Computed values

1. diffusion of the interstitial N along the coincidence interface of tetragonal WSi2(110) with Si-terminated 3C-SiC(111), surface cell ratio 4:9, misorientation 0.2°, ε1 = -1.7% and ε2 = -2.5% in SiC: RPBE (remark: the same calculation in r2SCAN missed its lab check; an idealized interface) segregation energy referenced to the identical defect in bulk WSi2 (negative values favor segregation) -3.57 eV